DFT results

Task: estimate the GGA-PBEsol result for V3NbW2Ag2 [Pmm2] (P = 3 GPa).
Answer: volume per atom 15 Å3/atom